Crystal  Theory  Remark  Static dielectric constant
Hf–Al–Ta–O glass (24 at.% Hf, 7.9 at.% Al, 2.4 at.% Ta and 65.8 at.% O)  DFT-r2SCAN  a learned potential made the glass  16.1
Ba–Te–O glass (14.5 at.% Ba, 23.7 at.% Te and 61.8 at.% O)  DFT-r2SCAN  a learned potential made the glass  16.4